Formula, Symmetry, Case, Method, Result
V2Sn, Cmcm, on the lattice of V2Al, r2SCAN, mean distance to the nearest neighbour 2.524 Å; mean distance from the Sn site to its 14 nearest neighbours 2.811 Å
V3Rh3Co2, Immm, at 8 GPa, PET-OMat-S (machine-learned potential), volume 12 Å³/atom
Al4InAs4Sb, "R3m, rhombohedral", (0001) in-plane biaxial strain of +0.5%, HSE06, strain normal to the (0001) plane -0.254 %
monteponite (CdO), -, -, r2SCAN, shear modulus (Hill average) 53.90 GPa; Young's modulus (Hill average) 144.4 GPa; elastic constant C11 226.5 GPa; elastic constant C12 111.7 GPa; elastic constant C44 51.68 GPa; Poisson's ratio (Hill average) 0.340
MoHfN2, "P-6m2, hexagonal", 8 GPa, PBEsol, density of states within about 0.2 eV of the Fermi level 0.365 states/eV per atom
Ni2Ge3Si, "Aem2, orthorhombic", -, r2SCAN, volume 14 Å³/atom
Ta4BaO6, "P4/mmm, tetragonal", -, PBEsol, volume 13 Å³/atom
ZnLuGe, "P63/mmc, hexagonal", in the LaZnGe lattice, PBEsol+SOC, density of states within about 0.2 eV of the Fermi level 0.441 states/eV per atom
AlGa4As5, "I-4, tetragonal", "(001) biaxial strain, ε∥ = +1.5%, ε⊥ = 0", SCAN, mean electron mass 0.05 m_e
TiSb4, Ibam, -, BEEF-vdW, density of states within about 0.4 eV of the Fermi level 0.614 states/eV per atom
Ni6PtCo, "P-6m2, hexagonal", -, PET-OMat-S (machine-learned potential), lowest optical phonon at the zone centre (negative if imaginary) 111.6 cm⁻¹
Al5In2As6P, "R3m, rhombohedral", -, r2SCAN, hole mass (harmonic mean over directions) 0.296 m_e
Sn4Pd4EuSr, "P4mm, tetragonal", -, r2SCAN, volume 23 Å³/atom
In2LiF6, "P321, trigonal", -, r2SCAN, density 4.662 g/cm³; mean distance to the nearest neighbour 2.011 Å; lattice constant a 5.485 Å; lattice constant c 4.793 Å; mean distance from the In site to its 6 nearest neighbours 2.178 Å
InV5, "Cmmm, orthorhombic", -, PBEsol, bulk modulus 173 GPa
Cu2Ag7, "I4/mmm, tetragonal", -, PET-OMat-S (machine-learned potential), volume 16 Å³/atom